At the WC level, NNb (Fm-3m, no. 225) (pressurized to 5 GPa) shows a mean Fermi velocity of 8.831 10⁵ m/s.
At the DFT-PBEsol level, NbW7 (Cmmm) shows a volume of 16 Å³ per atom.
According to DFT-PBEsol, KNaO3Ti (C2/c, no. 15) (uniaxial [010] strain of +3%, laterally clamped) (remark: doubtful) has a hole mass (harmonic mean over directions) of 2.422 m_e.
At the DFT-PBE level, AsGaInSb (Pmm2, no. 25) shows a volume of 30 Å³ per atom.